Calculated properties

At the r2SCAN+rVV10 level, the reaction Si-H + H2O → Si-OH + H2 of one molecule with one Si-H bond in amorphous silicon nitride with excess silicon and 13 at.% incorporated H (SiN:H, simulated as Si₅₂N₅₆H₁₆) (at one 1.48 Å bond picked as typical, with the attacked Si bonded to 1 H, 2 N and 1 Si, and the leaving H to 1 Si) (remark: this method missed its lab check on reaction energies; the glass is a bond-switching model) shows a net reaction energy (zero at infinitely separated molecule and glass, byproduct evolved as free gas, exothermic negative) of -1.02 eV.

At the r2SCAN+rVV10//rev-vdW-DF2 level, *CHCHCHCHCH → *CHCHCHCCH + *H on TaSi₂(10-12) (Si-terminated) (remark: not checked against measurements) shows a Δ_rE for separately adsorbed species of -0.12 eV.